PBEsol gives the neutral C vacancy in Si3CSn2 (Cm) (36-atom cell) a density of states within about 0.4 eV of the Fermi level of 0.180 states/eV per atom.